First-principles data

1. RuAl [Pm-3m], Cu-C pair (Cu on Ru's site and interstitial C), CsCl type structure, 108-site supercell, 4.70 Å apart, sharing 1 host neighbour, C beside 2 Al and 4 Ru: DFT-r2SCAN change in total relaxation volume on association of the two defects 0.0 Å³, maximum displacement d_max of the host atoms 0.43 Å, net Bader charge of copper -0.72 e, shortest copper-aluminum distance 2.63 Å, displacement of Cu from the ideal lattice site 0.02 Å, net Bader charge of carbon -1.52 e
2. Ru [P63/mmc], H-O pair (interstitial H and interstitial O), 96-site supercell, 2.05 Å apart, sharing no host neighbours, H beside 3 Ru, O beside 4 Ru: DFT-r2SCAN change in total relaxation volume on association of the two defects 0.2 Å³, maximum displacement d_max of the host atoms 0.38 Å, net Bader charge of hydrogen -0.20 e, shortest hydrogen-ruthenium distance 1.76 Å, net Bader charge of oxygen -0.96 e, shortest oxygen-ruthenium distance 1.89 Å
3. Cu [Fm-3m], Co-P pair (Co on Cu's site and P on Cu's site), 108-site supercell, 4.38 Å apart, on lattice sites 4.37 Å apart, sharing 2 host neighbours: DFT-r2SCAN change in total relaxation volume on association of the two defects -0.1 Å³, maximum displacement d_max of the host atoms 0.03 Å, net Bader charge of cobalt 0.20 e, shortest cobalt-copper distance 2.53 Å, displacement of Co from the ideal lattice site 0.00 Å, net Bader charge of phosphorus -0.57 e
4. Al2Cu [I4/mcm], interstitial O paired with W substituting for Al, θ-type cell of 96 sites, r = 3.90 Å, zero common host neighbours, 4 Al around O: DFT-r2SCAN change in total relaxation volume on association of the two defects -0.4 Å³, maximum displacement d_max of the host atoms 0.25 Å, shortest tungsten-aluminum distance 2.55 Å, displacement of W from the ideal lattice site 0.31 Å, shortest oxygen-aluminum distance 1.88 Å